Calculations on LiGdCuI5 (I-4) with r²SCAN yield a theoretical Eg^dir of 1.46 eV.

Calculations on ClF3 (P-1) with the RPA on formation and cohesion (on PBEsol's orbitals) yield a formation energy from exact exchange plus RPA correlation (EXX+RPA) of -0.44 eV atom⁻¹ and a cohesive energy in the random-phase approximation of 1.14 eV atom⁻¹.